{"formula": "Hf2ZrN", "sg": "C2221", "xc": "r2SCAN", "incompressibility [GPa]": 156}
{"formula": "D03 Fe3Co", "sg": "Fm-3m", "xc": "r2SCAN", "atomic volume [Å3/atom]": 11.4}
{"formula": "Ca3VN3", "sg": "Cmcm, no. 63", "xc": "r2SCAN", "incompressibility [GPa]": 94}
{"formula": "ThRh2Cu", "sg": "P4/mmm, no. 123", "xc": "r2SCAN", "formation energy from the elements [eV/atom]": -0.68}
{"formula": "ScMg2Ge2", "sg": "P-3m1", "xc": "r2SCAN, from the Fermi surface", "mean plasma frequency [eV]": 4.46}
{"formula": "yavapaiite-type BaGe(PO4)2", "xc": "a calculation of effective masses (r2SCAN on HSE06's structure, without spin-orbit coupling)", "conduction-band density of states effective mass [m_0]": 0.65, "hole density-of-states effective mass [m_0]": 4.89, "avg. mh* [m_0]": 2.35, "minimum energy separation to the next conduction band for states near the CBM [eV]": 1.49, "electron effective mass in the lightest direction [m_0]": 0.47, "heaviest principal electron mass [m_0]": 0.90}
{"formula": "Sc2CuSi3", "sg": "P6/mmm", "xc": "Meep, on r2SCAN", "wire-grid polarizer extinction ratio at 193 nm [dB]": 19.9, "TM transmittance of the wire-grid polarizer at 193 nm [%]": 34}
{"formula": "YGaN2", "sg": "Pmc21, no. 26", "xc": "r2SCAN", "net spin moment [μ_B/atom]": 0.00}
{"formula": "HfSnS3", "sg": "Pnma, no. 62", "xc": "G0W0@r2SCAN", "electron energy at the onset of rapid impact ionization from G0W0 [eV]": 5.49, "calculated G0W0 quasiparticle gap used in the ionisation rate calculation [eV]": 1.69, "onset energy of fast impact ionization for holes (G0W0) [eV]": 4.7, "G0W0 electron lifetime at 15 eV above the CBM [fs]": 0.53}
{"formula": "La4ON2", "sg": "R-3m, no. 166", "xc": "r2SCAN, for the best-conducting or the mean polarisation", "remark": "above a zero of ε1 at 2.30 eV that is too damped to count", "lowest plasmon resonance energy (max-conductivity or avg. polarization) [eV]": 12.28}
{"formula": "LiPF6·3H2O", "sg": "P63mc, no. 186", "xc": "the Bethe-Salpeter equation for an X-ray absorption spectrum (on r2SCAN's bands)", "O K-edge XANES first-peak cross section (BSE) [Mb]": 1.65}
{"formula": "MgBe2Te3", "sg": "Cc", "xc": "HSE06", "calculated Eg (direct) [eV]": 3.09, "calculated band gap with SOC [eV]": 2.46, "calculated density [g/cm3]": 4.58, "energy relative to competing phases [meV per atom]": 47}